Computed values

Within SevenNet-0 (machine-learned potential), Al₂PSb (#122) is found to have a volume of 25.7 Å³ per atom. Within PBEsol, HfInTiZr (#47) is found to have a volume of 19.9 Å³ per atom. CdMgTe₆Zn₄ (#8) was studied in r2SCAN, where its volume equals 30.5 Å³ per atom. BaIn₈Pt₄Sr₃ (#8) was studied in SevenNet-l3i5 (machine-learned potential), where its volume equals 25.8 Å³ per atom. Within rVV10, AlInS₂Te (#8) is found to have a volume of 26.6 Å³ per atom. Nb4NiPdS8 (P-1) was studied in GFN1-xTB (tight binding), where its volume equals 16.4 Å³ per atom. InLaO₄Tl₂ (#10) was studied in r2SCAN, where its volume equals 17.4 Å³ per atom. Within EAM (force field), Ag₃Cu₄ (#139) is found to have a volume of 14.0 Å³ per atom.